DFT results

[RPBE ΔSCF on r2SCAN+rVV10 geometries] Ru(0001) surface with a 1/4 ML p(2×2) oxygen adlayer in hcp hollow sites, Hf atom (in Cl3Hf; bonded to 3 Cl, and to O and Ru of the surface) of the adsorbed product of the step HfCl4 → HfCl3* + Cl*, at a coverage of 0.99/nm² (remark: its lab check passed, but had no case like this; its calibration, in a metal, may not carry over; the product may have lower forms; less sure for a transition metal in a compound): EB(Hf 4f7/2) (EF = 0, calibrated to one experimental line) = 15.49 eV
[r2SCAN ΔSCF on r2SCAN+rVV10 geometries] amorphous HfO2 with 6.7 OH per nm², surface Hf atom (bonded to 6 O, and to O of the adsorbate; 3.0 Å below the adsorbate-free surface's top heavy atom) beside intact adsorbed BuOH, coverage 0.84 per nm² (remark: its lab check passed, but had no case like this; one small patch, and a learned potential made the glass; its calibration, in a metal, may not carry over; less sure for a transition metal in a compound): Hf 4f7/2 core-level binding energy (CLBE, from the surface's pre-adsorption vacuum level, aligned to one measured peak) = 20.96 eV
[r2SCAN ΔSCF on r2SCAN+rVV10 geometries] hydroxylated α-cristobalite SiO2(101) (single silanols, 4.9 OH/nm²), Hf atom (in C6H19GaHfN3O2; bonded to O and 3 N) of the adsorbed product of the step Ga-O-H* + Hf(NMe2)4 → Ga-O-Hf(NMe2)3* + HNMe2 (earlier: GaMe3 binds at O-H and loses Me as CH4, then H2O replaces the grafted group's Me with OH, releasing CH4 (twice)), at a coverage of 0.61/nm² (remark: its lab check passed, but had no case like this; its calibration, in a metal, may not carry over; the product may have lower forms; less sure for a transition metal in a compound): Hf 4f7/2 core-level binding energy (CLBE, from the surface's pre-adsorption vacuum level, aligned to one measured peak) = 20.82 eV
[PBEsol ΔSCF on r2SCAN+rVV10 geometries] amorphous InGaZnO4 with 6.9 OH per nm², Hf atom (in Cl3Hf; bonded to 3 Cl, and to 2 O of the surface) of the adsorbed product of the step O-H* + HfCl4 → O-HfCl3* + HCl, coverage 0.86 per nm² (remark: its lab check passed, but had no case like this; one small patch, and a learned potential made the glass; the surface is metastable, as it has a lower form; its calibration, in a metal, may not carry over; the product may have lower forms; less sure for a transition metal in a compound): Hf 4f7/2 core-level binding energy (CLBE, from the surface's pre-adsorption vacuum level, aligned to one measured peak) = 21.56 eV
[r2SCAN ΔSCF on r2SCAN+rVV10 geometries] (0001) face of beta-Si3N4 bearing 6.0 NH2 and 6.0 NH species per square nanometre, Hf atom (in C9H24HfN3; bonded to 3 N, and to 2 N of the surface) of the adsorbed product of the step N-H* + Hf(NEtMe)4 → N-Hf(NEtMe)3* + HNEtMe, at a coverage of 0.67/nm² (remark: its lab check passed, but had no case like this; its calibration, in a metal, may not carry over; the product may have lower forms; less sure for a transition metal in a compound): Hf 4f7/2 core-level binding energy (CLBE, from the surface's pre-adsorption vacuum level, aligned to one measured peak) = 19.25 eV
[HSE06 ΔSCF on r2SCAN+rVV10 geometries] hydroxylated (010) face of beta-Ga2O3 bearing 5.8 terminal and 5.8 bridging OH groups per square nanometer, Hf atom (in C6H18HfN3; bonded to 3 N, and to 4 O of the surface) of the adsorbed product of the step O-H* + Hf(NMe2)4 → O-Hf(NMe2)3* + HNMe2, at a coverage of 0.73/nm² (remark: its lab check passed, but had no case like this; its calibration, in a metal, may not carry over; the product may have lower forms; less sure for a transition metal in a compound): Hf 4f7/2 core-level binding energy (CLBE, from the surface's pre-adsorption vacuum level, aligned to one measured peak) = 20.51 eV
[r2SCAN ΔSCF on r2SCAN+rVV10 geometries] bare RuAl(110), Hf atom (bonded to 4 Cl, and to Al of the surface) of intact adsorbed HfCl4, coverage 1.00 per nm² (remark: its lab check passed, but had no case like this; its calibration, in a metal, may not carry over; at best metastable, as a reacted form is lower; less sure for a transition metal in a compound): EB(Hf 4f7/2) (EF = 0, calibrated to one experimental line) = 15.60 eV
[RPBE ΔSCF on r2SCAN+rVV10 geometries] uncovered (110) face of tungsten, Hf atom (bonded to 4 N) of intact adsorbed Hf(NMe2)4, at a coverage of 0.88/nm² (remark: its lab check passed, but had no case like this; its calibration, in a metal, may not carry over; at best metastable, as a reacted form is lower; less sure for a transition metal in a compound): EB(Hf 4f7/2) (EF = 0, calibrated to one experimental line) = 14.94 eV